crystal & symmetry & functional & mean atomic volume [Å3/atom] \\
\hline
orthorhombic ordered In0.5Ga0.5SbP2 & Amm2, no. 38 & r2SCAN & 22 \\
rhombohedral Mg2AuZn3 & R-3m, no. 166 & PBEsol & 16 \\